crystal, symmetry, case, functional, result
Co-Ni-Cu compound Co2Ni2Cu, #160, -, EAM (force field), bulk modulus K 164 GPa
hafnium oxysulfide (HfOS), #198, under uniaxial strain of -3% in the [001] direction, PET-OMat-S (machine-learned potential), V/N 15 Å³ per atom
TiPdSi, P-62m, -, mBEEF, V/N 15 Å³ per atom
C6Cl4BrNO, #4, -, HSE06+D3(BJ), calculated band gap 2.6 eV
Ga4BPAs4, #44, -, HSE, V/N 20 Å³ per atom
W2Ru, I4/mmm, -, AM05, DOS within ~0.2 eV of E_F 1.125 states/eV per atom; mean carrier speed at the Fermi energy 4.180 10⁵ m/s
Sr2Ca2SiGe, #115, -, HSE, ΔE_f -0.5 eV per atom
Nb-Mo-Co-Al compound NbMoCo8Al2, #156, -, GGA-PBEsol, bulk modulus K 238 GPa
Ba3SiS, #74, -, HSE, "calculated direct gap E_g,dir 0.855 eV; hole effective mass (harmonic mean over directions) 0.725 m_0"
BiSF, #129, in the YSF lattice, B3PW91, calculated band gap 2.6 eV
zinc cadmium mercury sulfide ZnCd2HgS4, #121, -, r²SCAN, ΔE_f -0.7 eV per atom
CS2, P42/mnm, at 2 GPa, HSE06+D3, V/N 23 Å³ per atom
wolframite-type indium orthoniobate, -, "ε = +1.5% along [010], all other strain components zero", r²SCAN, calculated band gap 3.7 eV
cadmium zinc selenide Cd3ZnSe4, #215, -, HSE, CBM effective mass 0.12 m_0
Ti3SbO2, #164, 3 GPa, HISS, V/N 12 Å³ per atom
ZnHgSeTe, #25, -, SevenNet-l3i5 (machine-learned potential), G_H 14.96 GPa; E_Hill 40.09 GPa; Poisson's ratio (Voigt–Reuss–Hill average) 0.340; longitudinal acoustic velocity (polycrystalline average) 3.069 km/s; shear sound speed (polycrystalline) 1.512 km/s; Debye temperature (elastic) 162.7 K